RPBE//rev-vdW-DF2 predicts that the splitting of adsorbed IrF into iridium and fluorine adatoms on the (111) face of iridium already covered with 3.9 nitrogen atoms per square nanometer (simulation cell of 1.03 nm² in the surface plane) has an activation barrier from the adsorbed reactant of 1.65 eV, a reverse activation barrier from the separately adsorbed products of 0.46 eV and an energy of the transition state less that on the clean surface, both relative to the gas of 0.78 eV.
LDA on r²SCAN+rVV10 geometries gives a freestanding (0001)-oriented film of wurtzite AlN (P63mc, 7 cation layers thick) (2×2 slab, 3 OH⁻ on the positive face and 3 H⁺ on the negative face, 1 Lu on the Al sublattice per 33 Å² cell, in the outermost cation layer next to the OH⁻-covered face) (remark: not checked against measurements; includes a lasting rearrangement of the host) a solution energy (taking up rock-salt LuN and giving off wurtzite AlN) of -0.806 eV per Lu.
r²SCAN+rVV10 gives the ligand transfer F* + GaCl3 → Cl* + GaFCl2, which hands Cl to a top Si atom (originally bonded to 3 O and 1 F) on a-SiO₂ surface, F surface density 4.1 nm⁻² (lateral cell area of 1.45 nm²) (remark: one patch of a glass that a learned potential made; the surface is metastable, as it has a lower form) a length of the new Cl-Si bond in the product of 2.01 Å.
HSE06 on r²SCAN geometries gives P_C at the C core of the vacancy-type Frank partial dislocation in hexagonal C1 Si1 in P6₃mc, #186 (4H polytype, b = 1/4[0001], u = ⟨11-20⟩, stacking-fault plane (0001), lowest-energy core model found, linear defect density 1 per 12.3 Å) (remark: not checked against measurements) a most stable charge state (at the core, Fermi level at mid-gap) of 1 e and a most stable charge state (in the bulk, Fermi level at mid-gap) of 1 e.
r²SCAN+rVV10 predicts that the reaction La-O + H2 → La-H + H-O of one molecule with one La-O bond in La₂O₃ in non-crystalline form (attack at the La of one LaO7 unit, 2.41 Å bond taken as typical, leaving O shared by 3 La at 104° and 122° to this bond) (remark: barely checked against measurements; a learned potential made the glass; other bonds change too; probably about 0.2 eV too low, to judge by coupled cluster on molecules; the search is unsure in glasses with a metal; the attacked bond doesn't fully break; the product is barely a minimum) has an activation barrier (from the molecule's lowest state beside the bond) of 0.45 eV.
RPBE gives Fe6 cluster adsorbed on clean ZrN(100) (lowest-energy structure found, unreacted with the surface) (remark: the same calculation in r2SCAN+rVV10 missed its lab check; its magnetic state differs between methods) a binding energy per atom against isolated adatoms (positive if bound) of 0.82 eV, an energy to detach one atom as an isolated adatom of 1.09 eV, an energy per atom relative to the bulk metal of 1.10 eV, a binding energy per atom against free atoms (positive if bound) of 3.17 eV, an energy to split into adsorbed clusters of 4 and 2 atoms of 1.86 eV and an energy to split into adsorbed clusters of 3 and 3 atoms of 2.48 eV.
HSE06 ΔSCF predicts that a Si atom (bonded to 1 O at 1.64 Å and 3 Si at 2.35 to 2.37 Å; bonded to the added O; 1.1 Å into the Si0.75Ge0.25 from the interface) at an N dangling bond (backed by two Si) with O in place of the N (charge 0; 0.1 Å into the amorphous SiO2 from the interface) in a stack of nitrided SiO2 on Si0.75Ge0.25(110) strained to Si (remark: atoms' shifts narrowly missed their lab check; one small model of the interface; the frozen core made Si's shifts 12% too large in test molecules) has a core-level Si 2p binding-energy shift (relative to the same atom without the defect) of 0.46 eV.
ωB97X-D3(BJ) predicts that the gas-phase formation of WO(OOH)F₃ and HF from WOF₄ and H₂O₂ by protonolysis has a W-O distance (new bond in the first product) of 1.92 Å, a W-O Mayer bond order (new bond in the first product) of 1.22, a Hirshfeld charge on the W in the first product of 0.91 e, a H-F distance (new bond in the second product) of 0.93 Å and a H-F Mayer bond order (new bond in the second product) of 0.97.
PBE0-D3(BJ)/SMD//B3LYP-D4 predicts that the aqueous cleavage of the Al-P bond of Al(OH)2(H2O)-PH2 (a cluster model of AlP) by H3PO4 (3 further explicit waters, etchant at 1 mol/L, a path on which the metal first binds the new group) (remark: this method missed its lab check; includes the metal's uptake of water; the metal may hold too few waters) has a Gibbs energy of the reactant complex relative to the separated reactants (25 °C) of -28.1 kJ/mol, a Gibbs energy of the first intermediate relative to the separated reactants (with the bond whole and a new group other than water on the metal, 25 °C) of -3.6 kJ/mol, a Gibbs energy of the second intermediate relative to the separated reactants (with the bond whole and a new group other than water on the metal, 25 °C) of -42.7 kJ/mol, a Gibbs energy of the third transition state relative to the separated reactants (H transfer, 25 °C) of -14.8 kJ/mol, a Gibbs energy of the third intermediate relative to the separated reactants (with the bond whole and a new group other than water on the metal, 25 °C) of -88.2 kJ/mol and a Gibbs energy of the product complex relative to the separated reactants (25 °C) of -103.6 kJ/mol.
RPBE//r²SCAN+rVV10 gives the reaction Br* + H* → HBr(g) (recombinative desorption) at two top atoms that face each other across a trough (Si-Br and Ge-H) on otherwise saturated H/Si(110) surface (periodic cell with a 1.25 nm² cross section) (remark: not checked against measurements) a reaction energy (to the separated products) of 2.31 eV.
RPBE//r²SCAN+rVV10 gives the removal of one surface atom as GeS(g) on germanium (100) surface, initially bare with p(2×2) buckled dimers, with 3.1 × 10¹⁴ S atoms/cm² adsorbed (lateral cell area of 1.28 nm²) (remark: not checked against measurements; a rebuilt layer, which a real surface needn't reach; an upper bound) a removal energy (at the easiest site found, with any ligands taken from the surface) of 1.65 eV.
r²SCAN on HSE06 geometries predicts that a Si–La defect pair (Si_Zr–La_Zr) in baddeleyite (ZrO₂) (charge 0, spin 1/2, about C1 symmetry, nucleus: Zr with 7 O at 2.03 to 2.24 Å, 2.22 Å from the atom with the most spin) (remark: a lower, rearranged state exists; the isotropic part is numerically unsure by about 3 MHz; the isotropic part lacks core polarization; in a test radical the isotropic part was over 25% off the all-electron value) has an isotropic ⁹¹Zr hyperfine coupling a of 7.54 MHz.